First-principles data

ferroelectric lithium metatantalate, C_Li, Δμ_i = 0 for all elements, relative to the elemental phases
functional: r2SCAN with HSE06 band edges
remark: not checked against measurements
midgap formation energy: 3.94 eV
favored charge state for the Fermi level at the gap center: 3 e

cristobalite-like germanium(IV) selenide (I-42d, #122), P_i, Δμ_i = 0 for all elements, relative to the elemental phases
functional: DFT-HSE06
remark: a lower state may be missing; not checked against measurements
midgap formation energy: 2.03 eV
favored charge state for the Fermi level at the gap center: -1 e
E_form at the VBM (q = +1): 1.28 eV
E_form at the VBM (q = 0): 2.14 eV
E_form at the VBM (q = -1): 3.27 eV

ordered Hf0.5Zr0.5O2 (P2_1, #4), N_O, ordered alloy, 2a site coordinated by 2 Zr, 1 Hf and 1 O at an average distance of 2.21 Å, chemical potentials set to those of the pure elements
functional: r2SCAN with HSE06 band edges
remark: not checked against measurements
midgap formation energy: 4.67 eV
favored charge state for the Fermi level at the gap center: -1 e

Dy2O3 (Ia-3), Ga on Dy's site, on the 8a site with 6 O neighbours at a mean 2.28 Å, with the pure elements as reservoirs
functional: r2SCAN with HSE06 band edges
remark: the guest's 4f shell is frozen; not checked against measurements
midgap formation energy: 5.30 eV
favored charge state for the Fermi level at the gap center: 0.00 e

cubic BAs (F-43m), S on As's site, with the pure elements as reservoirs
functional: r2SCAN with HSE06 band edges
remark: not checked against measurements
midgap formation energy: 1.04 eV
favored charge state for the Fermi level at the gap center: 1 e

2H-tungsten(IV) selenide, Ga_W, Δμ_i = 0 for all elements, relative to the elemental phases
functional: DFT-HSE06
remark: a hybrid suits this metal reservoir poorly; not checked against measurements
midgap formation energy: 3.64 eV
favored charge state for the Fermi level at the gap center: -1 e
E_form at the VBM (q = 0): 3.84 eV
E_form at the VBM (q = -1): 4.40 eV
E_form at the VBM (q = -2): 5.50 eV

tetragonal BaTiO3 (P4mm), Si on Ba's site, with the pure elements as reservoirs
functional: r2SCAN with HSE06 band edges
remark: the perfect host is probably unstable at 0 K; not checked against measurements
midgap formation energy: 2.10 eV
favored charge state for the Fermi level at the gap center: 2 e

beta-carborundum, Ge_C, Δμ_i = 0 for all elements, relative to the elemental phases
functional: r2SCAN with HSE06 band edges
remark: not converged with the cell's size; not checked against measurements
midgap formation energy: 4.65 eV
favored charge state for the Fermi level at the gap center: 0.00 e